Computed values

When the reaction IrCp(CO)2* + O* → IrCp(CO)* + CO2* on Ir(111) precovered with 7.4 O per nm² (1.61 nm² surface supercell) is calculated with rev-vdW-DF2 (remark: this method missed its lab check on clean surfaces' barriers; the barrier may be far too high, as the path may not begin at the reactant's lowest pose; it binds differently on the clean surface; the clean surface's cell may differ in width; the clean surface's value is doubtful), the coverage-induced shift of the transition-state energy from its clean-surface value, both relative to the gas phase is 2.19 eV.